Compound, Symmetry, System, Method, Remark, ¹⁷⁷Hf isotropic hyperfine parameter a_iso [MHz], Axial part (A∥ − A_iso)/2 of the ¹⁷⁷Hf hyperfine tensor [MHz]
monoclinic HfO₂, P2₁/c, "defect pair of titanium incorporated on the hafnium sublattice and sulfur incorporated on the oxygen sublattice (Ti_Hf–S_O), charge -2, spin 1, on the O site with 3 Hf at a mean 2.08 Å, about C1 symmetry, nucleus: Hf with 6 O at 2.05 to 2.32 Å and 1 S at 2.36 Å, 4.42 Å from the atom with the most spin", HSE06, hardly checked against measurements for such a metal; the isotropic part lacks core polarization, 5.91, 0.27